DFT results

At the PBEsol level, indium-site germanium (site 3 of 3) in In3AlO6 in R3 (16.7% Ge) (remark: doubtful) shows a net spin moment of the cell of 0.094 μB and a largest spin moment on one atom of 0.019 μB.

According to PBEsol, Fe2PdCo3Ni3 in P31m has a volume of 11 Å³/atom.

According to PBE, ThCr2Si2-type BaCo2As2 (1 0 1) (7.6 Å film) has a magnetic moment of 0.0 μB/atom.

According to PET-MAD-S 1.6 (machine-learned potential), a neutral missing iridium atom in IrRhAl2 in P4/mmm (32-atom cell, from the pure elements) has a formation energy of 1.7 eV.